Simulation summary

According to HSE06 with spin-orbit coupling, Ge2Te3 (R-3m) has a bandgap calculated using HSE06 with SOC of 0.00 eV, a signed inversion gap at the HSE06 level (positive if normal, negative if inverted) of -0.91 eV and a topological gap (HSE06) of 0.00 eV. According to HSE06 with spin-orbit coupling, Ga<sub>4</sub>GeBi<sub>2</sub>Se (I-42m, No. 121) has a bandgap calculated using HSE06 with SOC of 0.00 eV. At the HSE06 with spin-orbit coupling level, SrSbO<sub>2</sub>Cl (Cmcm, No. 63) shows a bandgap calculated using HSE06 with SOC of 4.20 eV and a topological gap (HSE06) of 0.00 eV. According to HSE06 with spin-orbit coupling, Sb<sub>8</sub>Te<sub>9</sub> (R-3m, No. 166) has a bandgap calculated using HSE06 with SOC of 0.00 eV and a signed inversion gap at the HSE06 level (positive if normal, negative if inverted) of -0.05 eV. At the HSE06 with spin-orbit coupling level, ZnBe2Te3 (Cc) shows a bandgap calculated using HSE06 with SOC of 2.46 eV. According to HSE06 with spin-orbit coupling, NbSe5 (Cmcm) has a bandgap calculated using HSE06 with SOC of 0.00 eV and a topological gap (HSE06) of 0.00 eV. At the HSE06 with spin-orbit coupling level, RhBiS (P2<sub>1</sub>3, No. 198) shows a bandgap calculated using HSE06 with SOC of 0.77 eV. According to HSE06 with spin-orbit coupling, La4Ge3 (I-43d) has a bandgap calculated using HSE06 with SOC of 0.00 eV and a signed inversion gap at the HSE06 level (positive if normal, negative if inverted) of 0.19 eV.